First-principles data

- ZnInGaO$_4$ (R3m), Fe$_{\mathrm{In}}$ center, ordered host lattice, charge-neutral defect with 5 unpaired electron spins, N$_{defect}$ = 1 x 10^20 cm^-3: HSE06 (partly with r2SCAN force constants) + T-matrix and Boltzmann transport (remark: the same calculation in r2SCAN missed its lab check; leaves out scattering by the defect's spin or reorientation; the real, disordered material conducts heat much less well) avg. phonon-defect scattering rate (ΔIFC only, f = 0.5 THz) 0.0022 ns⁻¹, avg. phonon-defect scattering rate (ΔIFC only, f = 1 THz) 0.035 ns⁻¹, avg. phonon-defect scattering rate (ΔIFC only, f = 1.5 THz) 0.18 ns⁻¹, avg. phonon-defect scattering rate (ΔIFC only, f = 2 THz) 0.54 ns⁻¹, avg. phonon-defect scattering rate (ΔIFC only, f = 3 THz) 14 ns⁻¹, avg. phonon-defect scattering rate (ΔIFC only, f = 4 THz) 24 ns⁻¹
- Cu (111), bare, bis(diethylamino)silane adsorbed, cell footprint 1.48 nm²: optB88-vdW//r2SCAN+rVV10 (remark: not checked against measurements) molecular adsorption energy (negative if bound) -1.20 eV
- amorphous In-Zn mixed oxide with a molar In-to-Zn ratio of 1:1, O atom (of those within 4 Å) whose 1s level changes most at an O vacancy holding two H (charge 0): LAK ΔSCF on r2SCAN geometries (remark: not checked against measurements; a learned potential made the glass; some sites include a lasting rearrangement of the glass) O 1s BE shift vs. the defect-free film's O mean (average of 4 sites) 0.09 eV, O 1s chemical shift with respect to the average O 1s binding energy in the defect-free film, lowest of 4 sites -0.15 eV, maximum ΔE$_B$(O 1s) over 4 sites, referenced to the mean for O in the defect-free film 0.41 eV, 1σ spread of the O 1s core-level binding-energy shift over 4 sites 0.23 eV
- gas-phase reaction Ir(allyl)(chd) → Ir(chd) + allyl, chd: 1,3-cyclohexadiene: ωB97M(2)//PBE0-D3(BJ) (remark: not checked against measurements) BDE_298 423.8 kJ/mol
- Rh (Fm$\bar{3}$m), biaxial tension, ε$_{xx}$ = ε$_{yy}$, σ$_{zz}$ = 0, z ⊥ (110): RPBE (remark: not checked against measurements; in r2SCAN an instability sets in before the peak) ideal biaxial strength (first maximum of the true stress) 32.0 GPa, biaxial engineering strain ε$_{peak}$ corresponding to the peak stress 14 %
- Si-O scission by HF(aq) + H$_3$O⁺(aq) in Si(OH)$_3$-OGa(OH)$_2$(H$_2$O) (Ga silicate cluster), reactants plus 3 explicit H2O, preformed etchant complex conc. 1 M, associative mechanism: LC-ωPBE-D3(BJ)/SMD//B3LYP-D4 (remark: this method missed its lab check; the change with temperature is unreliable; the metal has fewer neighbors than in many solids, so may react far more easily than its film; the metal may hold too few waters; forms with a further bridge, which can be much lower, were left out) base-10 logarithm of the per-bond Eyring rate in s⁻¹ at 80 °C and a pre-associated etchant concentration of 1 mol L⁻¹ 4.4
- natively oxidized Cu (modeled by Cu$_2$O(100), 5.6 μ-OH/nm²) vs amorphous SiO$_2$ (4.1 OH/nm²), initial uptake of tricarbonyl(trimethylenemethane)ruthenium after the inhibitor ethanol (100 Pa; a full layer wherever it stays), gas-phase precursor at a pressure of 10 Pa: transition-state theory on rev-vdW-DF2//r2SCAN+rVV10 (no better than guessing on published processes) (remark: this method missed its lab check on sticking probabilities; first steps on ideal surfaces, not a film's selectivity; one patch of a glass that a learned potential made; the limits are for a further step that takes 1 s or no time; the reference surface relaxed to a lower form; the slab has a lower form; this approach missed its lab check on selectivity; uptake on oxidised Cu may be too low) lower bound of log10 of the oxidized-Cu-to-SiO$_2$ uptake-rate ratio at 250 °C -34.4, lower bound of log10 of the oxidized-Cu-to-SiO$_2$ uptake-rate ratio at 350 °C -28.7, upper limit of log10 of the uptake rate on oxidised Cu over that on SiO$_2$ at 250 °C -32.0, upper limit of log10 of the uptake rate on oxidised Cu over that on SiO$_2$ at 350 °C -24.7
- bare (110)-oriented tungsten surface, ordered monolayer of the amine C12H27N (R-NH2 → RNH2*, R = dodecyl), 4.04 × 10¹⁴ molecules/cm², 2 per cell: rev-vdW-DF2 (remark: this kind of calculation missed its lab check; such changes were mostly too negative) work function shift ΔΦ on coating -2.72 eV